Simulation summary

compound, symmetry, system, functional, result
orthorhombic VTa2NbO8, #65, -2% (010) biaxial strain, rSCAN, magnetic moment 0.28 μB per atom
cubic YFeS3, #221, -, DFT-PBEsol, ΔH_f -0.85 eV per atom
LiZnN, P21/c, -, DFT-PBEsol, ⟨d⟩ from the Zn site to its 3 NNs 1.977 Å
hexagonal TaZrS4, #187, -, DFT (LDA), volume 19.4 Å^3/atom